Simulation summary

BiCaCl3O [Cmmm] was studied in r2SCAN+rVV10, where its magnetic moment equals 0.00 μB/atom.
LAH (LiAlH4) [P21/c] was studied in r2SCAN meta-GGA, where its mean energy to give off all its H2 equals 0.49 eV per molecule and its mass that it can give off as H2 equals 10.62 %.
AgBaLiS2 [I-4m2] was studied in HSE06 hybrid DFT, where its volume equals 21.6 Å³/atom.
Within HSE06 hybrid DFT, Si2P2Se [Cmc21] is found to have a calculated least direct gap of 2.36 eV.
Within GGA-PBE, NpO4Sr [R-3m] is found to have a magnetic moment of 0.17 μB/atom.
In the lab, LiHS (phase not stated) shows a formation enthalpy of -254.4 kJ/mol. lithium hydrogen sulfide (LiHS) [C2] was studied in r2SCAN meta-GGA, where its formation energy equals -0.87 eV/atom.
yttrium nickel manganite (Y2NiMnO6) [P21/c] was studied in r2SCAN+U, where its density equals 5.93 g/cm³.
Within r2SCAN meta-GGA, HoIr2Si2 [I4/mmm] is found to have a volume of 16.2 Å³/atom.